With r²SCAN+rVV10 shifted to the HSE06 gap, we obtain for Cs2La2TeS3 (P3m1) a refractive index at 589 nm (across c) of 2.47 and a refractive index at 589 nm (along c) of 2.33.
Calculations on Rb2LiGaBi2 (Ibam, #72) with r²SCAN+rVV10 shifted to the HSE06 gap yield a refractive index at 589 nm (along a) of 4.38, a refractive index at 589 nm (along b) of 3.36 and a refractive index at 589 nm (along c) of 4.67.
With r²SCAN shifted to the HSE06 gap, we obtain for RbKZrF6 (P-31c, #163) a refractive index at 589 nm (across c) of 1.40 and a refractive index at 589 nm (along c) of 1.39.
With r²SCAN+U shifted to the HSE06 gap, we obtain for CoGaCrO4 (P4_122, #91) a refractive index at 589 nm (across c) of 2.10 and a refractive index at 589 nm (along c) of 2.13.